Simulation summary

- 4H-silicon carbide, Mg_Si-Be_Si pair, 4H polytype, charge -1, spin 1/2, on the hexagonal site of Si and the hexagonal site of Si, about C1 symmetry, nucleus: Si with 4 C at 1.84 to 1.91 Å, 1.87 Å from the atom with the most spin: r2SCAN on HSE06 geometries (remark: may be spin-contaminated; the isotropic part lacks core polarization) ²⁹Si a_iso 28.2 MHz, ²⁹Si anisotropic HFCC A_aniso (A∥ = A_iso + 2A_aniso) -2.10 MHz